CsGeIBr<sub>2</sub> in #38, carriers: electrons by HSE06 with spin-orbit coupling where it matters → m<sub>e</sub>* 0.15 m_0
HgSi<sub>2</sub>O<sub>4</sub> in #74 by DFT (PBE) → volume 16.8 A^3/atom
KHf<sub>3</sub>N<sub>4</sub> in #166 by DFT (PBEsol) → resistivity of a square wire of width 8 nm at room temperature 100.3 micro-ohm cm
Ac<sub>4</sub>PdTl<sub>12</sub> in #229 by DFT (PBEsol) → full-QHA α<sub>V</sub>/3 at room temperature (PBEsol) 23.6 10⁻⁶/K, PBEsol percentage of the other modes' thermal expansion cancelled at room temperature by phonons that stiffen on expansion 0.0 %, mean linear CTE mismatch vs 21 × 10⁻⁶/K at room temperature (PBEsol) 0.9 10⁻⁶/K
ordered MnSe<sub>0.75</sub>S<sub>0.25</sub> in #166 by r2SCAN+rVV10 → volume 18.9 A^3/atom
Ac<sub>3</sub>I in #187 by DFT (r2SCAN) → density 7.60 g/cm^3, decomposition energy ΔE<sub>d</sub> (compound minus competing phases) 37 meV atom⁻¹, cohesive energy E<sub>c</sub> 3.55 eV per atom, DOS at E<sub>F</sub> 0.67 per eV per atom
PdAu<sub>2</sub> in #139 by r2SCAN with the coupling to phonons → electronic specific heat coefficient γ calculated with r2SCAN 3.13 mJ/(mol K²)
Bi4Re2O13 in P1 by r2SCAN+rVV10 → computed direct gap E<sub>g</sub>^dir 1.77 eV
AgBeAlO<sub>3</sub> in #160, wavelength: 1064 by at 1064 nm, r2SCAN carried to HSE06's gap by Miller's rule → effective nonlinear optical coefficient at 1064 nm maximized over phase-matching directions 1.03 pm/V, NLO FOM d²/n³ (phase-matched, 1064 nm) 0.10 pm²/V², powder SHG coefficient at 1064 nm 1.13 pm/V, max. d<sub>SHG</sub> (all polarizations parallel, λ = 1064 nm) 1.52 pm/V
KSrCu in #164 by DFT (PBEsol) → formation energy from the elements -0.03 eV per atom
CuTe<sub>2</sub>Cl in #14 by r2SCAN+rVV10 → formation energy from the elements -0.37 eV per atom
Ca<sub>2</sub>AlTaO<sub>6</sub> in #14, temperature: 300, grain: 20 by Boltzmann equation in r2SCAN → average κ<sub>L</sub> at room temperature (BTE, r2SCAN) 6.50 W/m-K, lowest principal lattice thermal conductivity at room temperature from the phonon Boltzmann equation with r2SCAN force constants 6.09 W/m-K, max/min LTC anisotropy at room temperature (DFT-r2SCAN + BTE) 1.14, average phonon broadening relative to mode frequency at room temperature from the BTE with the r2SCAN functional 1.8 %, off-diagonal fraction κ<sub>OD</sub>/κ<sub>L</sub> at room temperature (BTE, r2SCAN) 9 %, κ<sub>L</sub> (r2SCAN, T = 300 K, grain size 20 nm) 3.1 W/m-K
Ba2LuSbO6 in Fm-3m by DFT (r2SCAN) → m<sub>h</sub>* along the heaviest direction 2.73 m_0, separation ΔE between the top valence band and the next lower band at the hole band edge 0.00 eV, minimum energy separation to the next conduction band for states near the CBM 0.94 eV, minimum energy spacing between the highest and second-highest valence bands near the band edge 0.00 eV
Li2LaAs2 in P-3m1 by DFT (r2SCAN) → magnetization M 0.00 μB per atom
NaCaSb in #194 by r2SCAN+rVV10 → formation energy from the elements -0.94 eV per atom
α-Cs2MoO4 in Pnma by hybrid DFT (HSE06) → computed E<sub>gap</sub> 6.18 eV
AgHg<sub>2</sub>AsI<sub>2</sub> in #122 by hybrid DFT (HSE06) → computed direct gap E<sub>g</sub>^dir 0.92 eV
YZrAs<sub>2</sub> in #166 by anisotropic Eliashberg theory in PBEsol → superconducting critical temperature T<sub>c</sub> (anisotropic Migdal–Eliashberg) 0.5 K
CaBeSi in #187 by isotropic Eliashberg theory in r2SCAN → isotropic Eliashberg T<sub>c</sub> (r2SCAN) 0.5 K
VCrP in #62 by DFT (r2SCAN) → largest site-resolved magnetic moment 1.75 Bohr magnetons, saturation magnetization 0.00 T, magnitude of the spin polarization at the Fermi level 0.0 %, min(E<sub>non</sub>-FM) − E<sub>FM</sub> -5 meV per magnetic atom
hexagonal La<sub>2</sub>O<sub>2</sub>S by DFT (r2SCAN) → magnetization M 0.00 μB per atom
MgB<sub>2</sub>C<sub>2</sub> in #140 by hybrid DFT (HSE06) → computed direct gap E<sub>g</sub>^dir 2.02 eV
BiGaCl<sub>6</sub> in #1 by r2SCAN+rVV10 → highest nuclear quadrupole resonance frequency of ²⁰⁹Bi 102.4 MHz
Ti<sub>2</sub>ZnAl<sub>5</sub> in #139 by DFT (r2SCAN) → formation energy from the elements -0.42 eV per atom